[PBEsol] monoclinic MnAu₆Ag₂ (C2/m): volume = 16.6 Å³ per atom
[r²SCAN] Nb5IrRh4 (P4/mmm): volume = 15.7 Å³ per atom
[r²SCAN] cadmium silicon phosphide chalcopyrite: volume = 21.2 Å³ per atom
[r²SCAN] tetragonal ordered Ta₀.₅Nb₀.₅Rh₃ (P4/mmm): volume = 14.5 Å³ per atom
[PET-MAD-S 1.6 (machine-learned potential)] monoclinic ordered Hf₁.₅Ti₀.₅V₃Mo₂ (Cm): volume = 16.0 Å³ per atom
[r²SCAN] orthorhombic Co₃PdNi (Cmcm): volume = 11.7 Å³ per atom
[PBEsol] triclinic Pb₂CdS₂Se (P1) (remark: doubtful: it relaxed to a cell whose proportions differ from the given one's by over 8%): volume = 25.6 Å³ per atom
[r²SCAN] cubic Cs₂AgIrCl₆ (Fm3̄m): volume = 26.6 Å³ per atom